First-principles data

- TiV2Ir (F-43m): r²SCAN R(450 nm) 60 %, R(550 nm) 58 %, R(633 nm) 62 %, R(650 nm) 62 %
- monoclinic AgCl5HgRb (C2/c): r²SCAN+rVV10 calculated energy band gap 0.00 eV
- monoclinic NbPt6Rh2 (C2/m): r²SCAN on-site magnetic moment m_Nb -0.05 μB, on-site magnetic moment m_Rh 0.28 μB
- orthorhombic AlCo5Sc6 (Immm): r²SCAN formation energy per atom -0.32 eV atom⁻¹
- tetragonal Ni2PtSc (P4/mmm): r²SCAN magnitude of the Ni quadrupole coupling constant 3.26 MHz, position of the highest-frequency peak in the nickel NQR spectrum 1.83 MHz
- monoclinic O4PPbRb (P21/m): r²SCAN effective mass of electrons 0.85 m_e
- TlY3O6 (R-3): r²SCAN calculated smallest direct gap including spin–orbit coupling (SOC) 2.84 eV
- hexagonal GeNbRu (P-62m): r²SCAN unscreened plasma energy of the conduction electrons 2.80 eV, smallest principal Drude plasma energy ħω_p 2.02 eV, lowest-energy plasmon 7.86 eV, solar-weighted absorptance of an optically thick sample 41 %, luminous transmittance of a 10 nm thick film 13 %, bandwidth of hyperbolic dispersion 0.00 eV